Simulation summary

## bismuth gallium iridium sulfide (BiGaIr₂S₆) (P2₁/m, monoclinic), Bi antisite on the Ir site, site 2e at 0.46 0.25 0.35, in the growth that favours it most
r²SCAN with HSE06 band edges results
remark: further charges may be stable
E_form (EF at midgap): 1.44 eV

## lanthanum magnesium platinum silicide (La₂MgPt₄Si₃) (P-4m2, tetragonal), (112) surface plane, outermost layer PtSi, subsurface La₂MgPt₂Si
r2SCAN meta-GGA results
γ_surf: 1.10 J/m2